Simulation summary

| crystal | space group | method | theoretical least direct gap [eV] | theoretical band gap with spin-orbit coupling [eV] |
|---|---|---|---|---|
| Sr2PbI6 | C2/m | r²SCAN+rVV10 | 3.34 | 2.58 |